Calculated properties

Q: What does r²SCAN give for Fe6Ru7Ga in R-3, #148?
A: The shear modulus G is 115 GPa and the E is 296 GPa.

Q: What does r²SCAN give for K2Sc3Zr6O6N6 in Cm, #8?
A: The shear modulus G is 75 GPa and the E is 188 GPa.